Simulation summary

compound & symmetry & case & theory & single-atom spring constant k_max along the stiffest direction with all other atoms clamped [eV/Å²] & on-site force constant along the intermediate principal axis (all other atoms fixed) [eV/Å²] & on-site IFC (softest axis, other atoms fixed) [eV/Å²] \\
\hline
HfZrO4 & Pc & Si on Hf's site next to Ta on Hf's site, polar orthorhombic phase, Hf and Zr in alternate (001) planes, charge -1, C1 symmetry, atom: the defect's Si, with 3 O as neighbours & r2SCAN & 20.8 & 16.3 & 14.2 \\
zinc-blende GaAs & F-43m & Ga on As's site next to interstitial Li, charge -1, C3v symmetry, atom: the defect's Li, with 7 Ga and 3 As as neighbours & r2SCAN & 4.06 & 2.99 & 2.94 \\